Sr3Au8Sn3 intermetallic (Pnnm, No. 58) | r2SCAN | surface energy γ of the lowest-energy face in its most stable termination 0.65 J/m2 | WF of the most easily formed facet in its most stable termination 3.47 eV
Sc2Zr3N4 (P-3m1) | r²SCAN+rVV10 | surface energy γ of the lowest-energy face in its most stable termination 1.70 J/m2 | WF of the most easily formed facet in its most stable termination 2.84 eV